H_fcc/Ru(0001) at θ_H = 1, Cl atom (bonded to Al; one of 2 alike) of intact adsorbed AlMeCl2, 0.99 nm⁻² coverage by PBEsol ΔSCF on r²SCAN+rVV10 geometries (remark: not checked against measurements) -> core-level Cl 2p3/2 binding-energy shift (relative to Cl bonded to Al in gaseous AlMeCl2, after adding the adsorbate-free surface's work function) -2.86 eV
gaseous MoCp, name: (cyclopentadienyl)molybdenum by G0W0@ωB97X-D3(BJ)//ωB97X-D3(BJ) (remark: not checked against measurements) -> binding energy of the occupied level numbered 1 from the HOMO, degenerate sets counted once 6.2 eV, binding energy of the occupied level numbered 2 from the HOMO, degenerate sets counted once 6.2 eV, binding energy of the occupied level numbered 3 from the HOMO, degenerate sets counted once 7.8 eV, binding energy of the occupied level numbered 4 from the HOMO, degenerate sets counted once 8.0 eV, binding energy of the occupied level numbered 5 from the HOMO, degenerate sets counted once 8.7 eV, binding energy of the occupied level numbered 6 from the HOMO, degenerate sets counted once 9.6 eV
α-Al2O3, zinc–magnesium complex (Zn_Al–Mg_Al), charge -1, spin 1/2, about C1 symmetry, nucleus: Zn with 6 O at 1.92 to 2.13 Å, part of the defect, 2.08 Å from the atom with the most spin by DFT-HSE06 (remark: HSE06, which gave the structure, may spread the hole too far; the isotropic part lacks core polarization) -> isotropic hyperfine coupling constant of ⁶⁷Zn -53.2 MHz, Zn-67 anisotropic HFCC A_dip (A∥ = A_iso + 2A_dip) 14.0 MHz
β-Si3N4, vanadium atom occupying a silicon lattice site, charge -1, spin 1, about Cs symmetry, nucleus: V with 4 N at 1.88 to 1.94 Å, part of the defect and with the most spin by PBEsol on HSE06 geometries -> spin density integrated over the atom's Voronoi cell 1.709 electrons
gaseous SiMe(NH2)3, name: triamino(methyl)silane by G0W0@ωB97X-D3(BJ)//ωB97X-D3(BJ) -> binding energy of the occupied level numbered 1 from the HOMO, degenerate sets counted once 9.3 eV, binding energy of the occupied level numbered 2 from the HOMO, degenerate sets counted once 9.7 eV, binding energy of the occupied level numbered 3 from the HOMO, degenerate sets counted once 10.5 eV, binding energy of the occupied level numbered 4 from the HOMO, degenerate sets counted once 11.8 eV, binding energy of the occupied level numbered 5 from the HOMO, degenerate sets counted once 13.5 eV, binding energy of the occupied level numbered 6 from the HOMO, degenerate sets counted once 13.5 eV
clean (10-10) facet of GaN, ordered monolayer of the carboxylic acid C12H25NO2 (R-COOH → RCOO* + H*, R = 11-aminoundecyl, H* on a surface anion) by optB88-vdW on rev-vdW-DF2 geometries (remark: this kind of calculation missed its lab check) -> packing density with the lowest energy per molecule among 2.43, 3.04 and 4.06 3.04 molecules/nm²
Ir(CO)(ads) → Ir(ads) + CO(ads) on IrSi(011) (b < a < c), Si termination, Si precoverage 15.3 nm⁻², slab cell with a surface area of 1.57 nm² by harmonic transition-state theory on rev-vdW-DF2 (remark: this method missed its lab check on clean surfaces' barriers; the surface itself rearranges; the layer rearranges into a lower form than its reference; an adsorbed state may be short-lived; the barrier may be far too high, as the path may not begin at the reactant's lowest pose; the layer is metastable; only an estimate, as no saddle converged) -> log10(k1/s⁻¹), forward step, T = 200 °C 7.5, log10(k1/s⁻¹), forward step, T = 300 °C 8.4, log10(k1/s⁻¹), forward step, T = 400 °C 9.0
IrAl (Pm-3m), molybdenum diffusion by exchange with a vacancy, occupying the Ir lattice site, associated with a missing Ir atom by optB86b-vdW on r²SCAN geometries (remark: not checked against measurements; a structure wasn't relaxed in its final electronic state; an upper bound; activation energies built on it missed their lab check) -> activation energy for migration in three dimensions 4.57 eV, E_saddle,max (solute hops) − E_min (solute–vacancy pair) 4.55 eV
cuprite Cu2O, diffusion of interstitial germanium, path: the lowest for long-range travel, charge +2 by DFT-HSE06 (remark: not checked against measurements) -> migration energy ΔEm 0.46 eV
diffusion of the interstitial B along the coincidence interface of NiAl(110) with O-terminated α-quartz SiO2(0001), 15:8 surface unit cells, twist angle 30°, in-plane strain in SiO2 of 2.9% and 0.8% by DFT-PBEsol (remark: the same calculation in r2SCAN missed its lab check; an idealized interface; some host atoms leave their sites in the lowest form) -> defect segregation energy, E_seg, from the NiAl bulk to the boundary (negative for attraction) -3.22 eV
gas-phase reaction ZrH4 + NH3 → ZrH3(NH2) + H2 by PBE0-D3(BJ) (remark: not checked against measurements) -> ΔS of reaction at T = 298 K and p = 1 bar 2 J/(mol K)
a regular Al atom (as a self-trapping site) near the interface of amorphous Al2O3 on amorphous InGa3Zn2O8, 1.8 Å into the amorphous Al2O3 from interface 1, at a site bonded to 4 O by TASK (remark: one site in one model; shallow levels aren't counted) -> only stable charge state within the gap of amorphous InGa3Zn2O8 0.00 e
bare Si(111), with adatoms and rest atoms (2×2), surface Si atom (bonded to 3 Si; 1.1 Å below the adsorbate-free surface's top heavy atom) beside intact adsorbed acetic acid, coverage 0.65 per nm² by HSE06 ΔSCF on r²SCAN+rVV10 geometries (remark: the real surface's full reconstruction is left out; at best metastable, as a reacted form is lower; a bond of the surface opens) -> Si 2p3/2 BE (vs. E_vac of the adsorbate-free surface, one-point calibration to experiment) 103.25 eV, XPS chemical shift of Si 2p3/2 from the substrate component -0.85 eV
surface step IrO(acac)* → IrO* + acac* on the Ir(100) surface, acac: acetylacetonate by RPBE//rev-vdW-DF2 (remark: this method puts whole depositions too far uphill) -> reaction energy relative to isolated adsorbed species, without coadsorbate interactions -1.41 eV
clean rutile-TiO2(110) slab, S atom (in SH; bonded to H, and to Ti of the surface; accepting an H bond from O) of the adsorbed product of the step H2S → SH* + H* (H2S dissociates at a bond to H), 0.87 nm⁻² coverage by r²SCAN ΔSCF on r²SCAN+rVV10 geometries (remark: its lab check passed, but had no case like this; the product may have lower forms) -> S 2p3/2 BE (vs. E_vac of the adsorbate-free surface, one-point calibration to experiment) 167.43 eV
aqueous cleavage of the Si-O bond of Si(OH)3-OGe(OH)3 (a cluster model of SiGe's oxide) by HF with H3PO4, reactants plus 3 explicit H2O, preformed etchant complex conc. 1 M, associative mechanism by PBE0-D3(BJ)/SMD//B3LYP-D4 (remark: this method missed its lab check; the change with temperature is unreliable) -> common logarithm of the transition-state theory (TST) rate per bond per second with 1 molar pre-associated etchant at 80 °C 2.9, common logarithm of the transition-state theory (TST) rate per bond per second with 1 molar pre-associated etchant at 160 °C 2.3